Calculations on In2Zr6C [Fm-3m, #225] with r²SCAN yield a calculated VBM–CBM gap of 0.0 eV.
Calculations on ZrGe7O16 [P2, #3] with HSE06 yield a calculated VBM–CBM gap of 5.6 eV.
With HSE06, we obtain for RhYO3 [Pnma, #62] a calculated VBM–CBM gap of 2.6 eV.
Calculations on Zr4Tl2Te5 [P3m1, #156] (no spin) with r²SCAN+rVV10 yield a calculated VBM–CBM gap of 0.0 eV.